Calculated properties

When NaLiAu2Ge2 (Imm2, #44) (+2.4% biaxial strain in (100), no Poisson relaxation) is calculated with PET-OMat-S (machine-learned potential), the E(ε) − E(0) is 7.391 meV atom⁻¹ and the mean in-plane stress (negative in compression) is 2.307 GPa.